| Crystal | Method | Remark | Result |
|---|---|---|---|
| amorphous B0.544C0.456:H (32 at.% H, 2.208 g/cc) | r2SCAN+rVV10 | a learned potential made the glass; the glass is under strong stress; this method failed its lab check; its conductivities tend to be low | Allen-Feldman thermal conductivity at 600 K 1.91 W/(m K) |
| amorphous Te-In (14 at.% In, balance Te) | r2SCAN+rVV10 | a learned potential made the glass; this method failed its lab check; its conductivities tend to be low | Allen-Feldman thermal conductivity at 600 K 0.141 W/(m K) |
| amorphous Ti-Ge-O (cation ratio Ti:Ge = 90:10) | r2SCAN+rVV10 | a learned potential made the glass; this method failed its lab check; its conductivities tend to be low | Allen-Feldman thermal conductivity at 100 K 0.524 W/(m K); Allen-Feldman thermal conductivity at 150 K 0.771 W/(m K); Allen-Feldman thermal conductivity at 200 K 0.950 W/(m K); Allen-Feldman thermal conductivity at 250 K 1.08 W/(m K); Allen-Feldman thermal conductivity at 400 K 1.29 W/(m K); Allen-Feldman thermal conductivity at 500 K 1.36 W/(m K) |
| amorphous LaHfON (37.1 at.% La, 3.2 at.% Hf, 54.9 at.% O and 4.8 at.% N) | r2SCAN+rVV10 | a learned potential made the glass; this method failed its lab check; its conductivities tend to be low | Allen-Feldman thermal conductivity at 100 K 0.440 W/(m K); Allen-Feldman thermal conductivity at 150 K 0.566 W/(m K); Allen-Feldman thermal conductivity at 200 K 0.644 W/(m K); Allen-Feldman thermal conductivity at 250 K 0.693 W/(m K); Allen-Feldman thermal conductivity at 400 K 0.761 W/(m K); Allen-Feldman thermal conductivity at 500 K 0.779 W/(m K) |
| amorphous tantalum hafnium aluminum oxide (Hf/(Ta+Hf+Al) = 0.27, Al/(Ta+Hf+Al) = 0.18) | r2SCAN+rVV10 | a learned potential made the glass; this method failed its lab check; its conductivities tend to be low | Allen-Feldman thermal conductivity at 600 K 0.863 W/(m K) |
| amorphous silicon lanthanum oxide (Si0.78La0.22O1.89) | r2SCAN+rVV10 | a learned potential made the glass; this method failed its lab check; its conductivities tend to be low | Allen-Feldman thermal conductivity at 600 K 0.845 W/(m K) |
| amorphous Sb29Ge28Si6S37 | r2SCAN+rVV10 | a learned potential made the glass; this method failed its lab check; its conductivities tend to be low | Allen-Feldman thermal conductivity at 600 K 0.173 W/(m K) |
| amorphous SiAlON (30.1 at.% Si, 11.1 at.% Al, 22.3 at.% O and 36.4 at.% N) | r2SCAN+rVV10 | a learned potential made the glass; this method failed its lab check; its conductivities tend to be low | Allen-Feldman thermal conductivity at 100 K 0.481 W/(m K); Allen-Feldman thermal conductivity at 150 K 0.765 W/(m K); Allen-Feldman thermal conductivity at 200 K 0.981 W/(m K); Allen-Feldman thermal conductivity at 250 K 1.14 W/(m K); Allen-Feldman thermal conductivity at 400 K 1.43 W/(m K); Allen-Feldman thermal conductivity at 500 K 1.52 W/(m K) |